Formula, Space group, Case, Method, Remark, Substitution energy [eV]
Cu2C3S3, "P-1, no. 2", "Cu-site Ag (Ag_Cu) (site 3 of 3), 1 in every 8 substituted", GGA-PBEsol, -, 0.29
beta-FeSi2, -, "Fe-site Hf (Hf_Fe) (site 2 of 2), 1 in every 16 substituted", DFT-LDA, doubtful: it includes the strain energy of another functional's geometry, 3.57
Sc2C, P-3m1, "Nb substituting for Sc, 1 in 18", r²SCAN+SOC, doubtful: it includes the strain energy of another functional's geometry, 0.38
CaSc2O4, "I41/amd, no. 141", "O-site Se (Se_O), 1 in every 16 substituted", GGA-PBEsol, -, 3.95
antifluorite Mg2Si, -, "Mg-site Pb (Pb_Mg), 1 in every 16 substituted", GGA-PBEsol, -, 1.19
Sn2Ge3, "C2/m, no. 12", "Ge-site Sb (Sb_Ge) (site 2 of 3), 1 in every 18 substituted", DFT-LDA, doubtful: it includes the strain energy of another functional's geometry, 0.40
Sc2S, P63mc, "Se substituting for S, 1 in 8", PET-MAD-S 1.6 (machine-learned potential), -, 0.77
D022 Pd3In, -, "In-site Ir (Ir_In), 1 in every 8 substituted", optB86b-vdW, doubtful: it includes the strain energy of another functional's geometry, 2.58
LaCo4B, "P6/mmm, no. 191", "La-site Y (Y_La) (18-fold site), 1 in every 6 substituted", PET-OMat-S (machine-learned potential), -, -0.66
CaRh2Si2, "I4/mmm, no. 139", "Si-site Al (Al_Si), 1 in every 10 substituted", HSE, -, 0.45
Ge4SSe3, Pc, "Cl substituting for Se (site 2 of 3), 1 in 12", PET-MAD-S 1.6 (machine-learned potential), doubtful: it includes the strain energy of another functional's geometry, -0.04
Ti2Si3, "P63/mmc, no. 194", "Ti-site Mn (Mn_Ti), 1 in every 16 substituted", AM05, doubtful: it includes the strain energy of another functional's geometry, 1.36
Si3Ge2Sn, Cm, "Ga substituting for Sn (next to 4 Ge), 1 in 6", HSE, doubtful: it includes the strain energy of another functional's geometry, -0.02
Al4B2As3Sb3, "Cm, no. 8", "Sb-site Bi (Bi_Sb) (site 2 of 3), 1 in every 9 substituted", PET-MAD-S 1.6 (machine-learned potential), -, 0.72
Ba2GeAs2, "P21/c, no. 14", "As-site Se (Se_As) (site 2 of 2), 1 in every 16 substituted", HSE, doubtful: it includes the strain energy of another functional's geometry, -0.74
Ga3AlP2As2, P-4m2, "Be substituting for Al, 1 in 4", mBEEF, doubtful: it includes the strain energy of another functional's geometry, 1.51
C15 LuRh2, -, "Rh-site Ru (Ru_Rh), 1 in every 16 substituted", r²SCAN, -, 0.67
In5Ga2P5As2, "Cm, no. 8", "Ga-site Sn (Sn_Ga) (next to 4 P), 1 in every 6 substituted", DFT-LDA, doubtful: it includes the strain energy of another functional's geometry, 0.81
NbW3S7Se, "Cm, no. 8", "S-site Cl (Cl_S) (site 4 of 7), 1 in every 14 substituted", r²SCAN+D3(BJ), -, -0.33
AlB5N6, "C2, no. 5", "B-site In (In_B) (site 2 of 3), 1 in every 20 substituted", HSE, doubtful: the cell isn't fully relaxed, 6.33
anti-CdI2-type Ta2C, -, "Ta-site Gd (Gd_Ta), 1 in every 18 substituted", HSE, doubtful: it includes the strain energy of another functional's geometry, 3.08
wakefieldite (YVO4), -, "O-site As (As_O), 1 in every 24 substituted", HSE, doubtful: it includes the strain energy of another functional's geometry, 7.37
TiCoNiZn, "F-43m, no. 216", "Co-site Pt (Pt_Co), 1 in every 8 substituted", PET-OMat-S (machine-learned potential), -, -0.89
V2Se, "P4/nmm, no. 129", "Se-site Br (Br_Se), 1 in every 8 substituted", r²SCAN+D3(BJ), -, 0.90